DFT results

[r2SCAN+rVV10] otherwise hydrogen-terminated Ge(110) surface, reaction PH2C(CH3)3(g) → PHC(CH3)3* + H* (dissociative adsorption) at two bonded surface atoms (bare Ge and bare Ge), A = 1.36 nm² per surface cell: R(P-Ge) in the transition-state geometry, new bond = 2.36 Å, R(H-Ge) in the transition-state geometry, new bond = 1.85 Å, d(P–H) at the TS (bond cleaved) = 1.72 Å, lower bound on the imaginary frequency of the transition state = 771 cm-1